Computed values

- Nb3Au2 in I4/mmm, No. 139, Y incorporated on the Au sublattice (YAu), 1 of 10 replaced: PBEsol substitutional energy 0.67 eV
- NiCu2Zn3 in P-3m1, Ag substituting for Cu (site 3 of 3), 1 in 12: r2SCAN density of states within about 0.4 eV of the Fermi energy 0.338 states/eV per atom
- FrHClBr in Pm, No. 6, neutral Fr-site vacancy (VFr), simulation box of 32 atoms: PBEsol total spin magnetic moment of the cell 1 Bohr magnetons, highest spin moment of any atom 0.072 Bohr magnetons
- BaYCuTe3 in Cmcm, No. 63, Sb incorporated on the Te sublattice (SbTe) (6-fold site), 1 of 18 replaced: HSE06 (remark: doubtful: it includes the strain energy of another functional's geometry) substitutional energy 2.31 eV